First-principles data

## Ca<sub>2</sub>FeGaO<sub>5</sub> (space group Ima2)
r2SCAN results
E<sub>f</sub>: -2.53 eV/atom